First-principles data

| formula | system | method | remark | segregation energy from a substitutional site in bulk RuAl (negative if bound) [eV] |
|---|---|---|---|---|
| substitutional Sn on the Al site at the Σ3 (112)[1-10] symmetric tilt grain boundary of CsCl-type RuAl | substituting for Al 1.4 Å from the boundary plane, one solute atom per 0.87 nm² | r2SCAN | not checked against measurements; the host has moments that may be an artifact | -0.07 |